{"formula": "Sr2NpTe4", "sg": "Pbam, #55", "xc": "r2SCAN+rVV10", "band center ε_5f − E_VBM of occupied Np states [eV]": -0.71, "band center ε_5s − E_VBM of occupied Te states [eV]": -9.82}
{"formula": "Ba6IrS2I3", "sg": "C2/m", "xc": "r2SCAN+rVV10", "band center ε_5p − E_VBM of occupied Ba states [eV]": -14.53, "band center ε_5d − E_VBM of occupied Ir states [eV]": -2.15, "band center ε_3p − E_VBM of occupied S states [eV]": -3.85}
{"formula": "Cs2Rh2NpS6", "sg": "C2/m, #12", "xc": "r2SCAN+rVV10", "band center ε_5f − E_VBM of occupied Np states [eV]": -0.49, "band center ε_3p − E_VBM of occupied S states [eV]": -2.96}
{"formula": "Rb4U3S10", "sg": "Cmmm, #65", "xc": "r2SCAN+rVV10", "band center ε_3p − E_VBM of occupied S states [eV]": -1.96}
{"formula": "KPuCl6", "sg": "C2/m, #12", "xc": "r2SCAN+rVV10", "band center ε_3p − E_VBM of occupied K states [eV]": -11.87, "band center ε_5f − E_VBM of occupied Pu states [eV]": -1.44}
{"formula": "K2Li2NpS4", "sg": "C2/m, #12", "xc": "DFT-r2SCAN", "band center ε_3p − E_VBM of occupied S states [eV]": -1.82}
{"formula": "Ba5Sn2Bi", "sg": "I4/mcm", "xc": "DFT-r2SCAN", "band center ε_5p − E_VBM of occupied Ba states [eV]": -14.35, "band center ε_5s − E_VBM of occupied Sn states [eV]": -6.66, "band center ε_5p − E_VBM of occupied Sn states [eV]": -1.27}
{"formula": "Fr2N2Br", "sg": "C2/m, #12", "xc": "r2SCAN+rVV10", "band center ε_2p − E_VBM of occupied N states [eV]": -7.36, "band center ε_4p − E_VBM of occupied Br states [eV]": -4.57}
{"formula": "Li2UNpN4", "sg": "I-4m2, #119", "xc": "DFT-r2SCAN", "band center ε_5f − E_VBM of occupied Np states [eV]": -0.99, "band center ε_2p − E_VBM of occupied N states [eV]": -3.07}
{"formula": "Ca4Pu3ZrN8", "sg": "R-3m, #166", "xc": "DFT-r2SCAN", "band center ε_2p − E_VBM of occupied N states [eV]": -2.81}